First-principles data

## InAl2BN4 (Cm, #8)
optB88-vdW results
remark: doubtful: it includes the strain energy of another functional's geometry
formation energy: -0.58 eV per atom

## YRe2SiC (Cmcm, #63)
GGA-PBEsol results
remark: doubtful: it includes the strain energy of another functional's geometry
formation energy: -0.50 eV per atom

## Ti2Ga6C (Fm-3m)
r2SCAN+SOC results
remark: doubtful: it includes the strain energy of another functional's geometry
formation energy: 0.28 eV per atom

## ScInAlN3 (Cm)
PET-MAD-S 1.6+D3(BJ) (machine-learned potential) results
formation energy: -1.15 eV per atom

## HfNbN2 (R-3m, #166)
PW91 results
formation energy: -1.62 eV per atom

## Au2WS4 (Ima2)
PET-MAD-S 1.6 (machine-learned potential) results
remark: doubtful: it includes the strain energy of another functional's geometry
formation energy: -0.05 eV per atom

## PtSiCSn (P3m1, #156)
MACE-MPA-0 (machine-learned potential) results
formation energy: 0.05 eV per atom

## ordered KTa0.5Nb0.5O3 (P4/mmm, #123)
r²SCAN results
remark: doubtful: it includes the strain energy of another functional's geometry
formation energy: -2.82 eV per atom

## InSb (Immm, #71)
PET-OMat-S (machine-learned potential) results
formation energy: 0.00 eV per atom
measured: InSb (cubic, F-43m): formation enthalpy -30.5 kJ/mol, or -0.158 eV/atom (298 K)

## KEuPt2As2 (P-3m1)
PET-OMat-S (machine-learned potential) results
formation energy: -0.77 eV per atom

## Mg3P (Pm-3m)
r²SCAN results
formation energy: -0.14 eV per atom

## PbGe3 (P-6m2, #187)
GGA-PBE results
formation energy: 0.17 eV per atom